Calculated properties

crystal, symmetry, system, theory, net moment [μB per atom]
Ni₂PtFe₃ (100), #65, slab thickness = 3.7 Å, DFT-LDA, 1.78